Mg2Cd2AsSe2I (P1) | PET-OMat-S (machine-learned potential) | enthalpy of formation -0.7 eV/atom
Pb7S5SeTe (Imm2) | MACE-MPA-0 (machine-learned potential) | enthalpy of formation -0.5 eV/atom
Ag2Pt9Ni3Ir2 (I4/mmm, No. 139) | DFT (r2SCAN) (remark: doubtful) | enthalpy of formation 0.0 eV/atom
ScNbO4 (C2/c) | r2SCAN+D3(BJ)-ATM | enthalpy of formation -3.4 eV/atom
ZrNiGe (P63mc) | r2SCAN+rVV10 | enthalpy of formation -0.8 eV/atom
Ni5Pt2Fe3 (P4/mmm, No. 123) | SevenNet-0 (machine-learned potential) | enthalpy of formation 0.0 eV/atom
AlMo (P4/nmm, No. 129) | vdW-DF-cx (remark: doubtful: it includes the strain energy of another functional's geometry) | enthalpy of formation -0.2 eV/atom
AlMn2Si (I4/mmm, No. 139) | DFT (r2SCAN) | enthalpy of formation -0.3 eV/atom